| crystal | symmetry | method | volume [Å³/atom] |
|---|---|---|---|
| Rb2Co2PdS4 | C2/m | r²SCAN | 23 |